Calculated properties

According to HSE06-D3(BJ)//r2SCAN+rVV10, the reaction AsH3 → AsH2* + H* (opening one of the surface's Si-Si bonds) on H/Si(110) (1 H on each first-layer Si) (1.25 nm² of surface per supercell) (remark: r2SCAN+rVV10 missed its lab check on barriers) has an activation energy Ea referenced to the adsorbed state of 2.03 eV and a transition-state energy referenced to the reactants at infinite separation of 1.80 eV.
At the HSE06-D3(BJ)//r2SCAN+rVV10 with a CCSD(T) cluster correction level, the etch step (*O)3Si(NH2) + HCl(g) → (*O)3SiCl + NH3(g) (HCl replacing NH2) on α-cristobalite SiO2(101) surface with 4.9 single silanols/nm² (simulation box with 1.63 nm² in-plane area) (remark: r2SCAN+rVV10 missed its lab check on barriers; a higher saddle may lie on the way; the saddle covers only a later part of the step) shows an activation energy relative to the start of the reaction path of 0.68 eV and a ΔE‡ measured from the separated reactants of 0.01 eV.